| Formula | Symmetry | Theory | Remark | Result |
|---|---|---|---|---|
| CsTaO3 | Cmmm | PBEsol | doubtful | direction-averaged hole mass m<sub>h</sub> (harmonic mean) 1.940 m0 |
| Al<sub>3</sub>As<sub>2</sub>InSb<sub>2</sub> | Cm, No. 8 | PBEsol | - | direction-averaged hole mass m<sub>h</sub> (harmonic mean) 0.173 m0; Voigt–Reuss–Hill shear modulus 29.10 GPa; Young's modulus (Voigt–Reuss–Hill average) 74.71 GPa; Poisson's ratio (Voigt–Reuss–Hill average) 0.284; empirical-model Hv 4.394 GPa; longitudinal sound velocity v<sub>l</sub> (polycrystalline) 4.621 km/s |